First-principles data

AgMg₃Cl₈ (No. 12)
functional: r2SCAN+rVV10
net magnetic moment: 0.00 μB per atom

TiSn₂Se₆ (No. 12)
functional: r2SCAN+rVV10
formation energy: -0.68 eV per atom